First-principles data

Formula, Space group, System, Method, Remark, Result, experimental value
Ag2SiSe3 (100), "Cmc2_1, No. 36", 12.0 Å thick layer, HLE16, -, CBM depth below vacuum 5.13 eV, -
NaBaAgSnSe4, "I-4, No. 82", -, r2SCAN meta-GGA, -, mean atomic volume 29.2 Å3/atom, -
Au8AgZn6, -, "(0001) film, about 11 Å thick (on the ordered crystal's own axes), with Cu for the outermost Au", DFT (PBEsol), -, average nearest-neighbour interatomic distance 2.526 angstrom; z_max − z_min of the atomic positions 8.173 angstrom; substituent–host nearest-neighbor distance in the film 2.448 angstrom, -
Ti4SiC2As, P-6m2, "neutral Si vacancy, 32-atom cell, from the pure elements", PET-OMat-S (machine-learned potential), -, defect formation enthalpy ΔHf 1.97 eV, -
La3InSn3, "C2/m, No. 12", -, PET-OMat-S (machine-learned potential), without LO-TO splitting, top zone-centre optical mode 142 1/cm, -
IrGe4, "P3_121, No. 152", "Ru-on-Ir substitution (RuIr), 1-in-6 replacement", DFT (PBEsol), -, ΔE_sub 0.37 eV, -
h-ferroferric oxide, "Cmcm, No. 63", -, DFT-LDA, not the ground state, electronic density of states near the Fermi level (within about 0.4 eV) 1.139 states/eV per atom; spin polarization near EF -39.08 %; maximum site-projected spin moment 3.551 μB, "Fe3O4 (Fd-3m): ordered moment 3.7 μB (powder, for Fe, 298 K, B (octahedral) site, room temperature uncertain)"
ZrCuGe, "Pnma, No. 62", -, DFT (PBEsol), -, electronic density of states near the Fermi level (within about 0.4 eV) 0.437 states/eV per atom, -
Hf6CuZn5 (001), "Immm, No. 71", 20.7 Å thick layer, rev-vdW-DF2, -, work function φ 4.49 eV, -
Au2InBi, P-6m2, -, RPA@r²SCAN, -, energy relative to the composition-weighted average of AuBi and AuIn in their P63/mmc forms 2.556 meV/atom, -
Ag2HgGeTeS3, "P1, No. 1", -, PET-OMAD-S (machine-learned potential), -, compression modulus 30 GPa, -
TiMn2O6, P-31m, -, r2SCAN meta-GGA, not the ground state, electron band mass 0.89 m_0, -
Ti4FeZn, P4/mmm, "(101) surface, 11.3 Å film", r2SCAN meta-GGA, -, work function φ 3.23 eV, -
WIr8 (001), "I4/mmm, No. 139", 7.7 Å thick layer, HSE06 hybrid DFT, -, electronic density of states near the Fermi level (within about 0.2 eV) 0.978 states/eV per atom, -
In3Bi3SeS7, "Cm, No. 8", -, DFT-LDA, doubtful: it includes the strain energy of another functional's geometry, formation enthalpy -0.50 eV/atom, -
TaNb2VC2, "P3m1, No. 156", -, r2SCAN meta-GGA, -, mean atomic volume 13.3 Å3/atom, -
YNbN2 (010), "Pnma, No. 62", 4.9 Å thick layer, HSE06 hybrid DFT, -, electronic density of states near the Fermi level (within about 0.2 eV) 0.385 states/eV per atom, -
AuAg2In, "P4/mmm, No. 123", "neutral Ne interstitial (Ne_i), 32-atom simulation cell", r2SCAN meta-GGA, -, largest host-atom relaxation distance 1.020 angstrom, -
Cd2HgZn2Se5, "R3m, No. 160", -, r2SCAN meta-GGA, -, computed lowest direct bandgap 0.602 eV, -
BaYTe2H, "P4/mmm, No. 123", -, DD-PBE0, -, computed band gap Eg 1.50 eV, -
tantalum disilicide, "P3_112, No. 151", "W-on-Ta substitution (WTa), 1-in-9 replacement", DFT-LDA, doubtful: it includes the strain energy of another functional's geometry, ΔE_sub 0.61 eV, -
mercury polonide, "P3_121, No. 152", "Al-on-Hg substitution (AlHg), 1-in-12 replacement", PET-MAD-S 1.6 (machine-learned potential), -, ΔE_sub -0.45 eV, -
CaTi2Ir2, "I4/mmm, No. 139", -, BLYP, doubtful: it includes the strain energy of another functional's geometry, formation enthalpy -0.93 eV/atom, -
calcium fluoride (311), "Fm-3m, No. 225", 6.5 Å thick layer, r²SCAN+rVV10, -, computed band gap Eg 6.83 eV, bulk CaF2 (Fm-3m): band gap 12.0 eV (298 K)
TaPd2, -, "thin (001)-oriented layer, about 12 Å thick, with platinum in place of the outermost palladium", HSE06 hybrid DFT, -, electronic density of states near the Fermi level (within about 0.2 eV) 0.526 states/eV per atom, -
NbNi2Si2 (100), "I4/mmm, No. 139", 5.4 Å thick layer, r2SCAN meta-GGA, -, work function φ 4.79 eV, -
Sr3GaO, "Pm-3m, No. 221", -, MACE-MPA-0 (machine-learned potential), -, GH 26.38 GPa; E_Hill 63.86 GPa; elastic stiffness coefficient c11 62.32 GPa; elastic stiffness coefficient c12 23.94 GPa; elastic stiffness coefficient c44 32.66 GPa; Poisson's ratio νH in the Hill approximation 0.210, -
ordered PbS0.75Se0.25, "Cmmm, No. 65", "neutral S-on-Pb antisite (SPb) (next to 4 S and 2 Se), 32-site supercell, all Δμ = 0 relative to the elemental phases", DFT (PBEsol), -, defect formation enthalpy ΔHf 2.57 eV, -
TaTiCoRu5, "Pm, No. 6", -, r2SCAN meta-GGA, -, average bond length from Co to its 12 closest atoms 2.682 angstrom; average bond length from Ru to its 12 closest atoms 2.702 angstrom, -
Ge8SSe6Te, P1, "neutral Se vacancy (site 1 of 6), 32-atom cell, from the pure elements", optB88-vdW, doubtful: it includes the strain energy of another functional's geometry, defect formation enthalpy ΔHf 2.23 eV, -
K3AlO3, C2/m, "neutral K vacancy (site 2 of 3), 28-atom cell, from the pure elements", SevenNet-0 (machine-learned potential), -, defect formation enthalpy ΔHf 2.21 eV, -
CrRh2Se4, "P-1, No. 2", "Ir-on-Rh substitution (IrRh), 1-in-8 replacement", r²SCAN+rVV10, doubtful: it includes the strain energy of another functional's geometry, ΔE_sub 0.65 eV, -